DFT results

Within HSE06+D3(BJ), TeSe2 (space group Cmmm, #65) (remark: doubtful: it includes the strain energy of another functional's geometry) is found to have a structural energy difference relative to the C2 form of 141.7 meV/atom. TeS2 (space group R-3m, #166) was studied in HSE06+D3 (remark: doubtful: two programs disagree under rev-vdW-DF2), where its structural energy difference relative to the C2 form equals 122.8 meV/atom.